{"formula": "HfNiPd6", "sg": "No. 123", "xc": "r2SCAN", "sizes of spin moments (with spin-orbit coupling, Ni) [μB]": 1.27}